hexagonal InV4C2Sb in P-6m2, (11-20) face, 7.7-Å-thick slab
functional: HISS
density of states within about 0.2 eV of the Fermi level: 0.313 states/eV per atom

orthorhombic NbTiSi4 in F222, (110) face, 6.2-Å-thick slab
functional: DFT (r2SCAN)
density of states within about 0.2 eV of the Fermi level: 0.574 states/eV per atom

orthorhombic Fe2LaPN in Cmcm, (100) face, 7.5-Å-thick slab
functional: SOGGA
density of states within about 0.2 eV of the Fermi level: 0.958 states/eV per atom

Sr2Ga3 in Fdd2, (100) surface, 13.0 Å film
functional: DFT-PBEsol
density of states within about 0.2 eV of the Fermi level: 0.678 states/eV per atom

monoclinic Sn2AgNi3Sb in Cm, (010) face, 6.2-Å-thick slab
functional: hybrid DFT (HSE06)
density of states within about 0.2 eV of the Fermi level: 0.362 states/eV per atom

Ca3Pt2In3 in P-62m
functional: hybrid DFT (HSE06)
density of states within about 0.2 eV of the Fermi level: 0.460 states/eV per atom

tetragonal Sc4AsS3 in I4/mmm, (100) face, 13.1-Å-thick slab
functional: WC
remark: doubtful
density of states within about 0.2 eV of the Fermi level: 0.565 states/eV per atom

tetragonal Al3Ni2Pd in P4/mmm
functional: MS0
density of states within about 0.2 eV of the Fermi level: 0.384 states/eV per atom

rhombohedral Co4RhIr3 in R3m
functional: DFT-PBEsol
density of states within about 0.2 eV of the Fermi level: 1.179 states/eV per atom
spin polarisation near the Fermi level: -32.19 %
largest spin moment on one atom: 1.772 μB

tetragonal Nb2Se in P4/nmm, 2D slab, 3-layer
functional: HSE06+D3(BJ)
density of states within about 0.2 eV of the Fermi level: 0.433 states/eV per atom

orthorhombic AlRu3Sc2 in Cmmm, (010) face, 6.6-Å-thick slab
functional: DFT (r2SCAN)
remark: doubtful
density of states within about 0.2 eV of the Fermi level: 1.036 states/eV per atom

orthorhombic Al2ZnBa2 in Immm, (010) face, 13.7-Å-thick slab
functional: vdW-DF
density of states within about 0.2 eV of the Fermi level: 0.759 states/eV per atom

rhombohedral Ta2Hf2C3 in R3m
functional: DFT (r2SCAN)
density of states within about 0.2 eV of the Fermi level: 0.312 states/eV per atom

SnTaTi, (001) slab, thickness of about 7 Å, with substitution of the outermost Sn by Sb
functional: optB86b-vdW
density of states within about 0.2 eV of the Fermi level: 0.727 states/eV per atom

trigonal InZnNi4Hf2 in P-3m1, (10-10) face, 10.8-Å-thick slab
functional: hybrid DFT (HSE06)
density of states within about 0.2 eV of the Fermi level: 0.387 states/eV per atom

MgZn2-type Re2Lu, (10-10) face, 13.8-Å-thick slab
functional: DFT (r2SCAN)
density of states within about 0.2 eV of the Fermi level: 0.681 states/eV per atom